Within harmonic transition-state theory on r2SCAN+rVV10//rev-vdW-DF2, the NH3* + O* → NH2* + OH* step on the (10-11) surface of Ru (remark: the same calculation in rev-vdW-DF2 missed its lab check on barriers) is found to have a log10 of the forward reaction rate per site in s⁻¹ at unit coverages and 200 °C of 2.6, a log10 of the forward reaction rate per site in s⁻¹ at unit coverages and 300 °C of 4.2, a log10 of the forward reaction rate per site in s⁻¹ at unit coverages and 400 °C of 5.3 and a log10 of the backward rate constant in site⁻¹ s⁻¹ at 300 °C and unit coverages of 5.4.
CH3COH* → CH2COH* + H* on Rh(111) was studied in optB88-vdW//rev-vdW-DF2 (remark: the same calculation in rev-vdW-DF2 missed its lab check), where its Ea from the adsorbed reactant equals 0.61 eV.
thermal ALD of Mo3Si on Si-terminated Mo3Si(110) from MoO2Br2, then SiCl4, then H2 (doses: 10 Pa for 2 s then 100 Pa for 10 s then 100 Pa for 10 s, with 5 s purges) was studied in a mean-field microkinetic model on rev-vdW-DF2 (worse than guessing on published processes) (remark: this model missed its lab check; saturation is unsure, as dense layers rebuild the surface; no growth of Mo3Si, with solid SiO2 favoured; that may be false, as this functional puts deposition too far uphill; not yet steady), where its net areal density of Mo atoms added per cycle at 100 °C equals 0.00 atoms/nm², its net areal density of Si atoms added per cycle at 100 °C equals 0.015 atoms/nm², its net areal density of Mo atoms added per cycle at 200 °C equals 0.073 atoms/nm² and its net areal density of Si atoms added per cycle at 200 °C equals 0.043 atoms/nm².
Within scalar-relativistic r2SCAN, an isolated Ge⁰–Bi⁰ atom pair (energetically lowest electronic state obtained) is found to have an energy of the second-lowest electron configuration found relative to the lowest at r = 0.35 Å of 0.49 eV, an energy of the second-lowest electron configuration found relative to the lowest at r = 0.4 Å of 0.64 eV, an energy of the second-lowest electron configuration found relative to the lowest at r = 0.5 Å of 0.32 eV, an energy of the second-lowest electron configuration found relative to the lowest at r = 0.6 Å of 0.04 eV, an energy of the second-lowest electron configuration found relative to the lowest at r = 0.7 Å of 0.53 eV and an energy of the second-lowest electron configuration found relative to the lowest at r = 2 Å of 0.97 eV.
Within ωB97X-D3(BJ), the gas-phase abstraction Al(CH3CH(CH3)O)(CH3)2 + CH3 → Al(CH3CH(CH2)O)(CH3)2 + CH4 is found to have a d(C-H) for the reacting bond of reactant 1 of 1.10 Å, a Mayer bond order (MBO) of the reactive C–H bond in the first reactant of 0.97, a first reactant's Hirshfeld charge on aluminum of 0.61 e and a q(C) at the reaction center of reactant 1 (Hirshfeld) of -0.12 e.
Within PBE0-D3(BJ)//ωB97X-D3(BJ), the gas-phase dissociative electron attachment e⁻ + NMe2Pr → nPr⁻ + NMe2 (parent molecule: N,N-dimethylpropylamine) (remark: not checked against measurements) is found to have a reaction threshold energy from thermochemistry at 0 K of 3.30 eV.
Within HSE06, a stack of amorphous SiO2 between Pt(111) electrodes (interface 1) (remark: one small model of the interface; run without spin; this method failed its lab check on electron barriers) is found to have a p-type Schottky barrier height (Fermi level to oxide VBM) of 3.58 eV.
Within HISS, a C substitutional on O in monoclinic hafnium(IV) oxide in P21/c (on O bonded to 3 Hf at 2.08 Å on average, magnetization 1 μB per cell at charge +3 and 0 μB per cell at charge +2) (remark: it has rearranged away from the named sites; one charge is never the lowest (negative U); the spin is unsure; this method missed its lab check) is found to have a trap level Et − Ev (3+/2+) of 3.60 eV and a trap depth Ec − Et (3+/2+) of 2.97 eV.